B2 PdAl, Co at the Al position (Co_Al), 1 in 16 by HSE06 hybrid DFT (remark: doubtful) -> substitution energy 0.83 eV